DFT results

1. thallium bismuth diselenide [R3m]: DFT-LDA lowest optical phonon at the zone centre (negative if imaginary) 46.44 cm⁻¹
2. HRhS2 [Pmn21], (010) biaxial strain, ε = -1%: r2SCAN+D3(BJ) lowest optical phonon at the zone centre (negative if imaginary) 98.80 cm⁻¹
3. RbAgCaH4 [I4mm]: GGA-PBEsol lowest optical phonon at the zone centre (negative if imaginary) -586.8 cm⁻¹, mean electronic relative permittivity 5.046, long-wavelength refractive index (mean over directions) 2.246, birefringence (extraordinary less ordinary index) -0.326
4. HfNiBi [F-43m], (110) biaxial strain, ε = +1.5%: SevenNet-0 (machine-learned potential) lowest optical phonon at the zone centre (negative if imaginary) 113.7 cm⁻¹
5. NaGaSnO4 [I-4]: MACE-MPA-0 (machine-learned potential) lowest optical phonon at the zone centre (negative if imaginary) 123.9 cm⁻¹
6. Sn7C3 [Imm2]: GGA-PBEsol lowest optical phonon at the zone centre (negative if imaginary) 18.15 cm⁻¹
7. Sc8Zr2ZnHg [I4/mmm], uniaxially strained by -1% along [110]: GGA-PBEsol lowest optical phonon at the zone centre (negative if imaginary) 60.30 cm⁻¹
8. CuScSe2 [P3m1]: rev-vdW-DF2 lowest optical phonon at the zone centre (negative if imaginary) 56.86 cm⁻¹
9. Ti3VIn2 [P4/mmm], pressure: 10 GPa: HSE06 hybrid DFT lowest optical phonon at the zone centre (negative if imaginary) 98.16 cm⁻¹
10. Ti3Ru [Cmcm]: MACE-MPA-0 (machine-learned potential) lowest optical phonon at the zone centre (negative if imaginary) 136.3 cm⁻¹
11. TaSnSe2 [P-6m2], uniaxially strained by -2.25% along [1-100]: rev-vdW-DF2 lowest optical phonon at the zone centre (negative if imaginary) 27.53 cm⁻¹
12. disilver carbonate [P21/m], (010) biaxial strain, ε = -1.5%: GGA-PBEsol lowest optical phonon at the zone centre (negative if imaginary) 19.02 cm⁻¹